Simulation summary

AlMe2Cl adsorbed on fluorinated MgO(111), with 13.1 bridging F per nm², not dissociated, surface concentration 1.09E14 cm-2
functional: r2SCAN+rVV10
E_def(surface): 0.09 eV
distortion energy of the adsorbate, E_dist,ads: 0.10 eV
interaction term of the adsorption energy, with adsorbate and surface in their deformed geometries: -0.67 eV
nonlocal vdW term of the adsorption energy: -0.30 eV

gallium- and fluorine-doped tetragonal ZrO2 (space group P42/nmc) with Ga on 6.25% of the cation sites and F on 3.12% of the anion sites, cell and ions relaxed to zero stress, single Zr30Ga2O62F2 SQS cell
functional: r2SCAN+rVV10
effective coordination of Ga atoms: 4.0
average bond length of Ga: 1.888 angstrom
effective coordination of Zr atoms: 6.5
average bond length of Zr: 2.142 angstrom
effective coordination of O atoms: 3.1
average bond length of O: 2.122 angstrom

a-ZrO2, one H2O molecule, most stable site in a single supercell, center 2.1 Å from the nearest unperturbed host atom, shortest guest–host distance d(H–O) = 1.40 Å
functional: r2SCAN on r2SCAN+rVV10 geometries
remark: not checked against measurements; a learned potential made the glass; for the intact gas, which may also react with the glass
solution energy E_sol (gas-phase reference, negative = bound): -0.61 eV

amorphous In-Ga-Zn oxide (In:Ga:Zn = 2:2:1), Ga atom (neighbours O at 1.82, 1.84, 1.85 and 1.86 Å; nearest metal Zn at 2.75 Å), defect-free, quenched sample 6
functional: r2SCAN ΔSCF
remark: not checked against measurements; a learned potential made the glass
Ga 2p chemical shift in binding energy, referenced to the average of all Ga sites in the defect-free film: 0.27 eV

neutral Na atom interacting with a neutral S atom in vacuum, state: lowest found, energy reference: free atoms
functional: scalar-relativistic CCSD(T)
remark: not checked against measurements
E_int at R = 0.125 Å: 9077.7 eV
E_int at R = 0.15 Å: 6692.9 eV
E_int at R = 0.2 Å: 3941.7 eV
E_int at R = 0.25 Å: 2478.9 eV
E_int at R = 0.3 Å: 1649.0 eV
E_int at R = 0.35 Å: 1156.3 eV

Hf–N bond breaking by acid (H3O⁺) hydrolysis at an oxidized hafnium nitride surface in water (cluster model: Hf(OH)3-NHHf(OH)3), hydrolytic pathway, 1 M etchant, 3 added explicit waters
functional: PBE0-D3(BJ)/SMD//B3LYP-D4
remark: this method missed its lab check; the change with temperature is unreliable; rough, as its top isn't a saddle; the metal has fewer neighbors than in many solids, so may react far more easily than its film; the metal may hold too few waters; ωB97M-V's barriers on metals are below measured ones; forms with a further bridge, which can be much lower, were left out
base-10 logarithm of the per-bond Eyring rate in s⁻¹ at 80 °C and an etchant concentration of 1 mol L⁻¹: 5.0
base-10 logarithm of the per-bond Eyring rate in s⁻¹ at 160 °C and an etchant concentration of 1 mol L⁻¹: 6.6

Si(111), with one H on each top Si atom, then modified (H replaced by Cl: 5.2 per nm²), recoil ejection of Cl from the surface, kick along the outward normal to the Cl atom, which has 1 Cl-Si bond to the surface and is outermost, 1.15 nm² cell at 0 K
functional: r2SCAN molecular dynamics
remark: not checked against measurements
estimated final outward KE of ejected Cl following a recoil of 4.949 eV: 0.14 eV
estimated final outward KE of ejected Cl following a recoil of 6.012 eV: 1.42 eV

reaction Ru(dmpd)2(g) + 3/2 CH3OH(g) → Ru(s) + 7 C2H4(g) + 3/2 CO(g), dmpd: 2,4-dimethylpentadienyl
functional: CCSD(T) with measured sublimation enthalpies
enthalpy of reaction at 298 K: 3.71 eV